Computed values

At the BEEF-vdW level, Mg2AlGaTe2Se3 (space group C2/m) shows a ΔE_mix vs. P-3m1 Mg2Ga2Te2Se3 and P-3m1 Mg2Al2Te2Se3 of -0.873 meV/atom.